DFT results

Crystal  Space group  System  Method  Result  experiment
alpha-Na₂CO₃  -  -  DFT-r2SCAN  theoretical density 2.44 g/cm3; energy above the convex hull of competing phases 27 meV per atom; cohesive energy 4.90 eV per atom  Na2CO3 (C2/m): cohesive energy = 2809.5 kJ/mol (enthalpy of atomisation at 298.15 K); Na2CO3 (natrite, C2/m): density = 2.54 g/cm³
monoclinic OsMn₂CoO₆  P2₁/c  -  r2SCAN+U  theoretical density 7.14 g/cm3; energy above the convex hull of competing phases 91 meV per atom; density of states at the Fermi level 0.11 per eV per atom  -
trigonal BiAgTeI₂  P3m1  -  r2SCAN+D4  theoretical density 6.21 g/cm3; energy above the convex hull of competing phases 35 meV per atom  -
triclinic Mo₃Ni₂K₈O₁₆  P1  -  r2SCAN+U  theoretical density 2.91 g/cm3; energy above the convex hull of competing phases 41 meV per atom  -
triclinic VS₄  P1̄  no spin  r2SCAN+rVV10  theoretical density 2.75 g/cm3; cohesive energy 4.06 eV per atom  VS4 (patronite, C2/c): density = 2.82 g/cm³
tetragonal CaC₄O₄  I4₁/amd  -  DFT-r2SCAN  theoretical density 2.08 g/cm3; energy above the convex hull of competing phases 352 meV per atom; cohesive energy 6.11 eV per atom  -
monoclinic TaZrYO₆  Pc  no spin  DFT-r2SCAN  theoretical density 6.88 g/cm3; cohesive energy 7.44 eV per atom  -
monoclinic Cs₂SiS₃  C2/m  -  DFT-PBE  theoretical density 3.08 g/cm3; energy above the convex hull of competing phases -214 meV per atom; cohesive energy 3.69 eV per atom  -